β-Ga2O3, tantalum substituting for gallium (Ta_Ga), charge +2, on the Ga site with 6 O at 1.94 to 2.07 Å, atom: Ga with 6 O at 1.90 to 2.18 Å, 3.1 Å from the defect by r²SCAN ΔSCF (remark: such values missed their lab check, which had only other elements) → ΔEB(Ga 2p) relative to the same site in the perfect lattice 0.96 eV, Ga 2p core-level binding energy shift relative to the average over Ga sites in the perfect crystal 0.92 eV, initial-state term of ΔEB(Ga 2p) (defective minus perfect crystal, same site) 1.00 eV, final-state relaxation contribution to the Ga 2p BE shift from the perfect-lattice value at the same site -0.04 eV
aqueous [Co(C2H4NO2)(OH)(H2O)3], octahedral, quartet, ligand bound by 1 amine N and 1 carboxyl O; ligand, in any protonation state: glycinate by B3LYP-D4/C-PCM with 12 explicit outer waters → ⟨r(Co–O_carboxyl)⟩ 2.105 Å, average distance from cobalt to the coordinated amino nitrogen 2.162 Å, Co–O(H) bond length (avg.) 2.018 Å, average Co–OH₂ bond length 2.202 Å, nHB donated to outer-shell waters 7, hydrogen-bond number NHB (donor: outer waters, acceptor: solute) 5
(111)-oriented TiN with O on every N site of the next growth layer and H attached to one of every three such O atoms, surface Ti atom (bonded to 2 O and 3 N, and to O of the adsorbate; 1.1 Å below the adsorbate-free surface's top heavy atom; one of 3 alike) beside reacted OH (split into O (on Ti) and H2O (with OH from the slab, with no bond to the surface)), areal coverage of 1.08 per square nanometer by RPBE ΔSCF on r²SCAN+rVV10 geometries (remark: its lab check passed, but had no case like this; an idealized termination; other products may be lower) → binding energy offset of the titanium 2p3/2 photoemission peak from the substrate's own peak 0.57 eV
glassy InGaZnO4, Zn atom (bonded to 4 O and 1 H; to 5 O without the defect; 1.84 Å from the defect) at an O vacancy holding one H (charge +1; as H on metal; the missing O was bonded to 1 In, 1 Ga and 1 Zn; nearest metals Zn at 2.0 Å, Ga at 2.0 Å, In at 2.5 Å, Ga at 2.7 Å and Ga at 3.1 Å) by LAK on r²SCAN geometries (remark: such values missed their lab check; a learned potential made the glass) → C_Q (e²qQ/h) of ⁶⁷Zn -21.7 MHz